{"compound": "SiO₂ (amorphous, surface OH: 4.1 nm⁻²)", "system": "band of the O-H stretch of hydrogen-bonded OH bonded to Si (the 3rd highest in wavenumber of 3 such; one mode per cell) at the reacting site before the step O-H* + (O)2Hf(NEtMe)2* → (O)3Hf(NEtMe)* + HNEtMe (earlier: Hf(NEtMe)4 binds at O-H and loses NEtMe as HNEtMe, then the grafted group loses NEtMe as HNEtMe to another O-H), lateral cell size 1.5 nm²", "method": "rev-vdW-DF2", "remark": "one small patch, and a learned potential made the glass", "d_avg of the bonds involved in the stretching mode [angstrom]": 0.992}
{"compound": "β-Si₃N₄(0001) with surface densities of 6.0 nm⁻² for NH₂ and 6.0 nm⁻² for NH", "system": "band of the Si-N stretch of NH2 bonded to Hf and Si (one mode per cell) at the reacting site after the step N-Hf(NH2)(NEtMe)2* + NH3 → N-Hf(NH2)2(NEtMe)* + HNEtMe (earlier: Hf(NEtMe)4 binds at N-H and loses NEtMe as HNEtMe, then NH3 replaces the grafted group's NEtMe with NH2, releasing HNEtMe), lateral cell size 1.5 nm²", "method": "PBEsol", "remark": "the product may have lower forms", "d_avg of the bonds involved in the stretching mode [angstrom]": 1.766}
{"compound": "bare ruthenium (0001) substrate", "system": "band of the Ru-C stretch of C bonded to O and Ru (one mode per cell) at the reacting site after the step Ni(CO)4 → Ni(CO)3* + CO*, lateral cell size 1.0 nm²", "method": "PBEsol", "remark": "the product may have lower forms", "d_avg of the bonds involved in the stretching mode [angstrom]": 1.881}
{"compound": "otherwise hydrogen-terminated Si(111) surface", "system": "band of the Si-H stretch of SiH bonded to three Si (2 modes per cell) beside the reacting site before the step SiH2Cl2(g) → SiHCl2* + H* (at two neighbouring top atoms (bare Si and bare Si)), lateral cell size 1.2 nm²", "method": "PBEsol", "d_avg of the bonds involved in the stretching mode [angstrom]": 1.508}
{"compound": "OH-terminated α-Al₂O₃(0001) with 15.3 bridging OH nm⁻²", "system": "band of the Si-O stretch of O bonded to two Al and Si (mixed with the bend of OH bonded to two Al; skeletal bend at Si bonded to three C and O; one mode per cell) at the reacting site before the step O-SiMe3* + AlMe3 → O-AlMe2* + SiMe4 (earlier: SiMe3(NMe2) binds at O-H and loses NMe2 as HNMe2), lateral cell size 1.4 nm²", "method": "rev-vdW-DF2", "d_avg of the bonds involved in the stretching mode [angstrom]": 1.666}
{"compound": "adsorbate-free Si₀.₅Ge₀.₅(001)-2×1", "system": "band of the Si-Si stretch of SiH3 bonded to Si (mixed with the motion of the slab's own bonds; one mode per cell) at the reacting site after the step Si2H6(g) → Si2H5* + H* (at the two atoms of one dimer (bare Si and bare Si)), lateral cell size 2.5 nm²", "method": "rev-vdW-DF2", "remark": "the product may have lower forms", "d_avg of the bonds involved in the stretching mode [angstrom]": 2.347}